Formula; Space group; Case; Theory; Remark; Hf-177 isotropic HFCC [MHz]; Axial hyperfine constant b of hafnium-177 with A∥ = a + 2b [MHz]
monoclinic hafnium oxide; P21/c, No. 14; ruthenium in an interstitial position (Ru_i), charge -1, spin 1/2, about C1 symmetry, nucleus: Hf with 7 O at 2.06 to 2.32 Å and 1 Ru at 2.68 Å, 2.68 Å from the atom with the most spin; DD-PBE0 on HSE06 geometries; "hardly checked against measurements for such a metal; this charge is never the stable one; the isotropic part lacks core polarization"; 9.83; 1.59